Q: What does DFT-PBEsol give for Ca2IrGaO6 in C2/m?
A: The magnetic moment is 0.2 μ_B/atom.